First-principles data

Crystal, System, Functional, Result
protonolysis reaction Ga(CH3)3(g) + H2O2(g) → Ga(CH3)2(OOH)(g) + CH4(g), -, ωB97X-D3(BJ), r(Ga–O) for the bond formed in the first product 1.83 Å; MBO(Ga–O) for the new bond in the first product 0.99; Hirshfeld charge q(Ga) in the first product 0.56 e; d(H–C) of the new bond in the second product 1.10 Å; MBO of the newly formed H–C bond in product 2 1.00
"first transition state in the aqueous cleavage of the Ga-O bond of Ga(OH)2(H2O)-OSn(OH)3 (a cluster model of an oxide of In, Ga, Zn or Sn, such as IGZO or ITO) by H2O2 (keeping its O-O bond)", "3 further explicit waters, etchant at 1 mol/L, a path on which the metal first binds the new group; at this point: Ga-O forms and H transfer", B3LYP-D4/C-PCM, d(Ga–O) for the bond to the leaving group 1.901 Å; modulus of the imaginary frequency ω_i 70 cm⁻¹; bond-forming Ga–O distance 2.393 Å; attack angle relative to the bond to the leaving group 78 deg
first intermediate in the aqueous cleavage of the Ga-O bond of Ga(OH)2(H2O)-OGa(OH)2(H2O) (a cluster model of Ga2O3) by NH2OH (by its O), "3 further explicit waters, etchant at 1 mol/L, a path on which the metal first binds the new group; at this point: with the bond whole and a new group other than water on the metal", B3LYP-D4/C-PCM, d(Ga–O) for the bond to the leaving group 1.836 Å
"1st TS of Ga-O scission in Ga2O3 wet etching (etchant H2SO4, water solvent, cluster model Ga(OH)2(H2O)-OGa(OH)2(H2O))", "3 further explicit waters, etchant at 1 mol/L, its parts already together, a path on which the metal first binds the new group; at this point: Ga-O forms", B3LYP-D4/C-PCM, d(Ga–O) for the bond to the leaving group 1.916 Å; modulus of the imaginary frequency ω_i 67 cm⁻¹; bond-forming Ga–O distance 2.626 Å; attack angle relative to the bond to the leaving group 73 deg